Crystal, Space group, Case, Method, net spin moment ms [μB/atom]
Ge₀.₈₇₅Rh₀.₁₂₅Se, "Pnma, orthorhombic", configurationally random alloy, r2SCAN+rVV10, 0.00